{"formula": "trigonal NaPbIrH6", "sg": "P3m1, no. 156", "xc": "r2SCAN", "average electron effective mass [m_0]": 0.65}
{"formula": "trigonal Cs2NaIrCl6", "sg": "P-3m1, no. 164", "xc": "mBJ", "remark": "doubtful", "average electron effective mass [m_0]": 2.53}
{"formula": "tetragonal Na2LiGaI4", "sg": "I4/mmm, no. 139", "xc": "HLE16", "average electron effective mass [m_0]": 0.41}
{"formula": "orthorhombic LuTaN2O", "sg": "Pmc21, no. 26", "xc": "r²SCAN+rVV10", "average electron effective mass [m_0]": 0.62}
{"formula": "rhombohedral ScZnPO", "sg": "R-3m, no. 166", "xc": "PBEsol", "average electron effective mass [m_0]": 0.99}
{"formula": "Bi4SSe3Te2", "sg": "R3m", "xc": "PBEsol+D3(BJ)", "average electron effective mass [m_0]": 0.14}
{"formula": "orthorhombic CrAlS3", "sg": "Cmc21, no. 36", "xc": "r2SCAN", "average electron effective mass [m_0]": 1.01}
{"formula": "tetragonal ZnIn2SnP4", "sg": "I-42m, no. 121", "xc": "HSE12s", "average electron effective mass [m_0]": 0.10}
{"formula": "orthorhombic YAgTeSe", "sg": "Cmm2, no. 35", "xc": "r2SCAN", "average electron effective mass [m_0]": 0.41}
{"formula": "tetragonal Ba2ScNaO4", "sg": "P4/mmm, no. 123", "xc": "r2SCAN", "average electron effective mass [m_0]": 0.51}
{"formula": "triclinic KB3S5", "sg": "P1, no. 1", "xc": "LDA", "average electron effective mass [m_0]": 1.12}
{"formula": "Na2TlPSe4", "sg": "I-42m", "xc": "AM05", "average electron effective mass [m_0]": 1.45}